{"compound": "WMo3S5Se3", "space_group": "Pm", "method": "PBE+D3(BJ)", "calculated E_g [eV]": 0.7}
{"compound": "A15 V3As", "space_group": "Pm-3n", "method": "r2SCAN", "calculated E_g [eV]": 0.0, "expt.": "band gap = 0 eV (A15, a metal, no gap)"}
{"compound": "trigonal Sn2HfS5Se", "space_group": "P3m1", "method": "rev-vdW-DF2", "calculated E_g [eV]": 0.6}
{"compound": "hexagonal CeNiAs", "space_group": "P6_3/mmc", "method": "WC", "calculated E_g [eV]": 0.0}